Calculated properties

isolated neutral In–Os diatomic system, lowest state found, head-on (180° c.m. scattering), c.m. energies by scalar-relativistic MP2 (remark: not checked against measurements; lacks spin-orbit coupling, which matters here; less sure, as one determinant describes the pair poorly) -> closest-approach distance at 1 eV 2.045 Å, closest-approach distance at 3 eV 1.939 Å, closest-approach distance at 30 eV 1.521 Å
surface reaction CCHCH(O)CH2CC(ads) + O(ads) → CCCH2CH(O)CC(ads) + OH(ads) on W(110) by rev-vdW-DF2 -> stretched C-H bond length in the TS geometry (bond breaking) 1.57 Å, r(H···O) of the newly forming bond in the transition structure 1.30 Å, imaginary frequency of the transition state (magnitude, rigid slab) 1529 cm^-1, q_ads(TS), net Bader charge -3.84 e, ΔE_ZPE‡ for the forward reaction -0.15 eV
amorphous phase of In-Ga-Zn-O with 1:3:6 cation stoichiometry, Zn atom (neighbours O at 1.90, 1.92, 1.99 and 2.08 Å; nearest metal Ga at 2.72 Å; 4.28 Å from the defect) at an O vacancy (charge +1; the missing O was bonded to 2 Ga and 2 Zn; nearest metals Ga at 1.8 Å, Zn at 1.9 Å, Ga at 2.4 Å, Zn at 2.4 Å and Ga at 3.5 Å) by HSE06 on r2SCAN geometries (remark: a learned potential made the glass; this form is never the stable one in HSE06) -> l = 0 component of the spin population in the atom's PAW augmentation sphere 0.001 electrons, p contribution to the atom's net spin in its projector augmented-wave (PAW) sphere 0.002 electrons, d-orbital spin population in the atom's PAW sphere 0.001 electrons
rock-salt MgO, C substitutional on Mg (C_Mg) by DD-RSH-CAM (remark: a charge may not be stable; the host's gap may be too wide) -> (-3/-4) defect level above the top of the valence band 8.30 eV, (-3/-4) defect level below the bottom of the conduction band 0.23 eV
gas-phase reaction Sn(NH2)2(NMe2)2 → Sn(NH2)(NMe2)2 + NH2 by CCSD(T)//PBE0-D3(BJ) (remark: not checked against measurements) -> ΔH_diss(298 K) of the bond 299.0 kJ/mol
gaseous NFCl, name: chlorofluoronitrogen by ωB97M-V without VV10//ωB97X-D3(BJ) (remark: not checked against measurements) -> average static electronic dipole polarizability 4.08 Å^3
freestanding (-101)-oriented monoclinic Hf0.5Zr0.5O2 (P21/c) thin film with a thickness of 8 cation layers, layered Hf/Zr ordering, 3 adsorbed HCl per face, 35 Å² surface cell by r2SCAN+rVV10 (remark: not checked against measurements) -> ECoN in cation layer 1 from the surface (mean of both sides) 6.5, ECoN in cation layer 2 from the surface (mean of both sides) 6.5, ECoN in cation layer 3 from the surface (mean of both sides) 6.6, ECoN in cation layer 4 from the surface (mean of both sides) 6.7
anatase TiO2 [I41/amd], Mn on Ti's site, in its lowest form at each charge by DFT (r2SCAN) (remark: the supercell may bias an open shell's anisotropy; not checked against measurements) -> sensitivity of the defect formation energy to biaxial tensile strain in the (001) plane, charge state -2, electron chemical potential at the VBM -156 meV/%, strain derivative of the defect formation energy under uniaxial tension along [100], charge state -2, Fermi level at the VBM -63 meV/%